DFT results

According to r²SCAN, CuSnBiTe3 in P21/m has an atomic volume of 32.0 Å³ per atom. According to r²SCAN, monoclinic TaAgSrS<sub>4</sub> in No. 11 has an atomic volume of 25.3 Å³ per atom. According to SevenNet-l3i5 (machine-learned potential), orthorhombic Ni<sub>2</sub>Pr<sub>2</sub>ON<sub>3</sub> in No. 69 (remark: doubtful: it relaxed to a cell whose proportions differ from the given one's by over 8%) has an atomic volume of 13.2 Å³ per atom. According to HSE, BaSr3Cu2As2O2 in Pm has an atomic volume of 22.2 Å³ per atom.